Calculated properties

Within r²SCAN ΔSCF on r²SCAN+rVV10 geometries, a surface Hf atom (bonded to 3 O and 4 F, and to O of the adsorbate; 2.1 Å below the adsorbate-free surface's top heavy atom) beside intact adsorbed MoO2Cl2 on surface-fluorinated (-111)-oriented monoclinic HfO2 (fluorine areal density 18.3 nm⁻²) (θ = 0.76 nm⁻²) (remark: its lab check passed, but had no case like this; the surface is metastable, as it has a lower form; its calibration, in a metal, may not carry over; a bond of the surface opens; less sure for a transition metal in a compound) is found to have an E_B(Hf 4f7/2) (adsorbate-free surface E_vac = 0, calibrated to one experimental line) of 24.72 eV.